Calculated properties

2H-molybdenum(IV) selenide, Mo-site Fe (FeMo) by r2SCAN+rVV10 → net atomic charge of Fe from Bader analysis, defect charge state +1 0.68 e, net atomic charge of Fe from Bader analysis, defect charge state 0 0.71 e, net atomic charge of Fe from Bader analysis, defect charge state -1 0.83 e, net atomic charge of Fe from Bader analysis, defect charge state -2 0.88 e
rhombohedral Bi2Se3 (R-3m), interstitial Fe by r2SCAN+rVV10 → net atomic charge of Fe from Bader analysis, defect charge state +3 1.06 e, net atomic charge of Fe from Bader analysis, defect charge state +2 1.01 e
polar orthorhombic zirconium oxide, Fe interstitial defect (Fe_i) by r2SCAN meta-GGA (remark: this charge state isn't settled) → net atomic charge of Fe from Bader analysis, defect charge state +2 1.18 e, net atomic charge of Fe from Bader analysis, defect charge state 0 0.66 e